## atomic hydrogen (one atom) on a pristine freestanding monolayer h-BN nanosheet
r²SCAN+rVV10 results
remark: r2SCAN+rVV10 missed the one such barrier measured; bonds of the sheet break open
energy relative to the free atom (at the transition state for passing through): 2.91 eV
energy relative to ½ H2 (at the transition state for passing through): 5.24 eV

## lone Cu adatom on an Al-doped Cu(100) surface (1/4 of top-layer sites substituted)
transition-state theory on RPBE with r²SCAN+rVV10's prefactor results
remark: not checked against measurements; the added element's arrangement is assumed; the prefactor is assumed, and may be tenfold off
rate per path of exchange with a surface atom (25 °C): 0.056 s⁻¹
rate per path of exchange with a surface atom (100 °C): 34 s⁻¹
rate per path of exchange with a surface atom (250 °C): 49000 s⁻¹
rate per path of exchange with a surface atom (400 °C): 2.8e+06 s⁻¹

## unsupported 6-cation-layer HfO₂ (010) slab cleaved from the monoclinic P21/c phase, with 4 adsorbed H₂O per face in a 26 Å² surface unit cell
r²SCAN+rVV10 results
remark: not checked against measurements
mean cation Bader charge in cation layer 1 (counted from the surface, mean of both faces): 2.67 e
mean cation Bader charge in cation layer 2 (counted from the surface, mean of both faces): 2.65 e
mean cation Bader charge in cation layer 3 (counted from the surface, mean of both faces): 2.65 e

## *CH₃OH → *CH₂OH + *H on the Co/Si-terminated CoSi₂(110) facet
r²SCAN+rVV10//rev-vdW-DF2 results
remark: not checked against measurements
reaction energy (each species adsorbed separately): -0.09 eV

## gas-phase reaction AlH2(Me-amd) → AlH + HMe-amd, HMe-amd: N,N'-dimethylacetamidine, Me-amd: N,N'-dimethylacetamidinate
transition-state theory on r²SCAN-D4//PBE0-D3(BJ) with Lindemann falloff results
remark: the same calculation in ωB97M-V missed its lab check on main-group rates; the saddle lies below the separated products; a bond opens before this saddle, over an unknown barrier
log10 of an upper bound on the rate constant in s⁻¹ (300 °C, in 100 Pa of N2): -12.6

## gas-phase dissociative ionization e⁻ + tBu → CMe2 + CH3⁺ + 2 e⁻, parent molecule: tert-butyl radical
B2GP-PLYP-D3(BJ)//ωB97X-D3(BJ) results
remark: not checked against measurements; a ground state's spin is unsure
thermochemical threshold energy at 0 K: 13.81 eV

## isolated neutral Ca–Tc atom pair, head-on impact, CM-frame energies, lowest electronic state obtained
scalar-relativistic r²SCAN results
remark: not checked against measurements
distance of closest approach (at 1000 eV): 0.573 Å
distance of closest approach (at 3000 eV): 0.3929 Å

## Pca2₁ ZrO₂ with 6.25% Ce on the cation sites, (001) film, +1% biaxial strain, Zr₃₀Ce₂O₆₄ SQS cell, homogeneous polarization switching with polar and spacer layers interchanged
r²SCAN results
remark: not checked against measurements
switching barrier: 32.0 meV per formula unit
energy of the reversed state relative to the start, with the dopants left in place: 0.0 meV per formula unit
spontaneous polarization (half the charge switched along c): 44.7 μC/cm²

## gas-phase reaction Zr(vinyl)Cl3 → ZrHCl3 + C2H2
ωB97M-V//PBE0-D3(BJ) results
remark: not checked against measurements
reaction enthalpy at 298 K: 195.8 kJ/mol
Gibbs energy of reaction at 298 K and 1 bar: 156 kJ/mol
Gibbs energy of reaction at 500 K and 1 bar: 127 kJ/mol
Gibbs energy of reaction at 700 K and 1 bar: 98 kJ/mol

## SiH2(NEt2)2 adsorbed on bare Si(100), with buckled dimers (p(2×2)), associative (non-dissociative) adsorption at 0.42 nm⁻²
ωB97M-V//r²SCAN+rVV10 results
remark: the same calculation in r2SCAN+rVV10 missed its lab check; partly dissociated, with a bond stretched by over 18%; at best metastable, as a reacted form is lower in r2SCAN+rVV10
adsorption energy (negative if bound): -2.87 eV

## gas-phase DEA reaction CHFClBr + e⁻ → CHClBr⁻ + F
CCSD(T)//ωB97X-D3(BJ) results
remark: not checked against measurements
thermochemical threshold energy at 0 K: 3.02 eV

## tantalum (Im-3m), uniaxial tension along [111] superimposed on a constant hydrostatic tensile stress of 2 GPa, other stress components relaxed, stress and strain relative to the hydrostatic state
PBEsol results
remark: past the first instability in r2SCAN
true tensile stress (at 35% tensile strain): 29.0 GPa
true tensile stress (at 37.5% tensile strain): 28.9 GPa
true tensile stress (at 40% tensile strain): 27.6 GPa

## rhodium (Fm-3m), boron at an interstitial site, in the lowest-lying minimum on its diffusion path
RPBE results
remark: the same calculation in PBEsol missed its lab check
isotropic principal value of the elastic dipole (positive if it expands the crystal): 13.4 eV

## surface step cyclo[CH(SiCl₂)CHCHCHCH]* → (Cp)* + SiCl₂* on the Si-terminated C54-TiSi₂(111) surface
harmonic transition-state theory on RPBE//rev-vdW-DF2 results
remark: the surface itself rearranges
log10 of the backward rate constant in s⁻¹ (300 °C, per site at unit coverages): 6.8

## wurtzite-type AlN with strontium substituted on 25% and titanium on 25% of the cation sites, σ = 0, monodomain, single SQS configuration, Al₂₄Sr₁₂Ti₁₂N₄₈
r²SCAN+rVV10 results
remark: this method missed its lab check
piezoelectric constant d33: 11.9 pm/V
piezoelectric constant d31: -4.3 pm/V
piezoelectric constant d15: -4.1 pm/V
piezoelectric constant d33,f of a clamped film (along c): 7.65 pm/V

## β-Si3N4 (P63/m), interstitial Ta, charge -2, spin 1/2, about C1 symmetry, nucleus: Si with 4 N at 1.71 to 1.75 Å, 3.46 Å from the atom with the most spin, mean of 2 alike
PBEsol on HSE06 geometries results
remark: a lower, rearranged state exists
net spin on the atom (in its Voronoi cell): 0.004 electrons

## Hf₀.₅Zr₀.₅O₂:Y (Pca2₁, 6.25% cation-site substitution, 1.56% of O sites vacant for charge balance), film orientation (001), -3% biaxial strain, Hf₁₅Zr₁₅Y₂O₆₃ simulation cell, one quasi-random structure
r²SCAN+rVV10 results
mean Bader charge of Y: 2.23 e
mean Bader charge of Hf: 2.72 e
mean Bader charge of Zr: 2.68 e
mean Bader charge of O: -1.35 e

## isolated neutral Mo–Ag atom pair, head-on impact, CM-frame energies, lowest electronic state obtained
scalar-relativistic Hartree-Fock results
remark: not checked against measurements
distance of closest approach (at 1000 eV): 0.694 Å
distance of closest approach (at 3000 eV): 0.4916 Å

## clean (111) surface of iridium, C atom (bonded to 3 H and S) of intact adsorbed MeSH, at a coverage of 0.98/nm²
r²SCAN on r²SCAN+rVV10 geometries results
Bader charge of C (ground state): -0.16 e
Bader charge of C (with the core hole, counting its charge): -1.15 e
adsorbate's gain of Bader electrons with the core hole (which overstates the charge transfer): 0.54

## adsorbate-free Si(001)-(2×1), neutral N atom on Si's site, 2.36 nm² surface cell
r²SCAN+rVV10 results
remark: includes a rearrangement of the surface; the dopant has lost some of that site's bonds
mean length of the N atom's bonds to the host (in the second atomic layer): 1.82 Å

## amorphous InGaZnO₄ generated with a cooling rate of 3 K/ps, O atom (bonded to 2 In and 1 Ga at 1.85 to 2.17 Å), defect-free, melt-quenched sample 2
HSE06 on r²SCAN geometries results
remark: such values missed their lab check; a learned potential made the glass
quadrupole coupling C_Q of ¹⁷O: 4.37 MHz

## breakup of surface-bound CH₂N into surface-bound CH₂ and N fragments on (100)-oriented, N/Ti-terminated TiN
rev-vdW-DF2 results
remark: a much lower path may exist
C-N distance in the transition state (breaking bond): 2.44 Å
magnitude of the transition state's imaginary frequency (rigid slab): 267 cm-1
net Bader charge on the adsorbate in the transition state: -1.16 e
zero-point correction to the forward barrier: -0.08 eV

## Rh_ad on Si-terminated RhSi(011) (MnP prototype), ideal bulk truncation, energetically most favorable termination
r²SCAN results
remark: not checked against measurements; may include the magnetism of the slab's underside; uses lower magnetic states in which it wasn't relaxed
Vineyard attempt frequency (across [100]): 6.6 THz
magnitude of the saddle's imaginary frequency (across [100]): 2.3 THz

## rutile (titanium dioxide), potassium-for-titanium substitution
r²SCAN with HSE06 band edges results
remark: the host's gap is unsure; the carriers probably lie mostly on the host's atoms
transition level above valence band (+1/-1): 0.55 eV
transition level below conduction band (+1/-1): 2.83 eV
transition level above valence band (-1/-3): 1.02 eV
transition level below conduction band (-1/-3): 2.35 eV

## gas-phase ion-pair formation e⁻ + CuCp(C2Me2) → CuCp⁻ + MeC≡CMe⁺ + e⁻, C2Me2: 2-butyne
r²SCAN-D4//ωB97X-D3(BJ) results
remark: not checked against measurements; a structure keeps a stray imaginary mode
thermochemical threshold energy at 0 K: 10.06 eV

## silica (P3₁21), α-quartz structure, (0001)[-12-10] shear, all other stress components relaxed
r²SCAN results
remark: the indices depend on the axes' setting, which may be turned 180° about c from the usual one
shear modulus (at small strain): 50 GPa

## SiGe (F-43m) with Tl on 6.25% of the Si sites (1.5×10²¹ cm⁻³), ordered alloy, periodic array of neutral dopants, at the undoped r2SCAN lattice, no spin-orbit coupling
TASK on r²SCAN geometries results
remark: not checked against measurements
shift of the valence band edge on doping (aligned at the host's cores): 0.350 eV
spectral weight kept by the valence band edge: 82 %
share of the valence band edge on Tl: 8.6 %
shift of the conduction band edge on doping (aligned at the host's cores): 0.107 eV
spectral weight kept by the conduction band edge: 95 %
share of the conduction band edge on Tl: 2.8 %

## a-Ga-Zn-O (cation ratio Ga:Zn = 1:2), Ga atom (bonded to 4 O at 1.82 to 1.91 Å), defect-free, melt-quenched sample 2
r²SCAN results
remark: such values missed their lab check; a learned potential made the glass
quadrupole coupling C_Q of ⁷¹Ga: 22.8 MHz
field-gradient asymmetry η: 0.70

## an isolated pair of neutral Mg and P atoms, lowest electronic state found, positive if the P end is positive
scalar-relativistic r²SCAN results
dipole moment (0.4 Å apart): -0.07 D
dipole moment (0.45 Å apart): 0.50 D
dipole moment (0.5 Å apart): -1.64 D
dipole moment (0.6 Å apart): -1.46 D
dipole moment (0.7 Å apart): -1.72 D
dipole moment (0.8 Å apart): -1.90 D

## reaction Ru(C6H6)(chd)(g) + 16 Al(CH3)2Cl(g) → RuAl2(s) + 6 AlH(CH3)2(g) + 8 Al(CH3)Cl2(g) + 2 C6H6(g) + C2H2(g) + 10 CH3(g), chd: 1,3-cyclohexadiene
CCSD(T) with measured sublimation enthalpies and rev-vdW-DF2's formation energy of the solid results
reaction enthalpy at 298 K: 20.79 eV

## ZrO₂:Fe (Pca2₁, 18.8% cation-site substitution, 4.69% of O sites vacant for charge balance), zero stress, one Zr₂₆Fe₆O₆₁ special quasirandom structure (SQS)
r²SCAN results
remark: not checked against measurements
Hill bulk modulus: 146 GPa
Hill shear modulus: 72 GPa

## reaction [Al(OH)₃–NH₂]⁻(aq) + H₃PO₄(aq) (Al–N cleavage, cluster model of AlN in alkali), 3 extra explicit H2O, [etchant] = 1 M, incoming ligand coordinates to the metal first
r²SCAN-D4/SMD//B3LYP-D4 results
remark: this method missed its lab check; the metal has fewer neighbors than in many solids, so may react far more easily than its film; the metal may hold too few waters; ωB97M-V's barriers on metals are below measured ones
Gibbs energy barrier at 25 °C (largest rise from the reactants or any minimum reached first): 24.0 kJ/mol
log10 of the Eyring rate per bond in s⁻¹ (25 °C, 1 mol/L of etchant): 8.6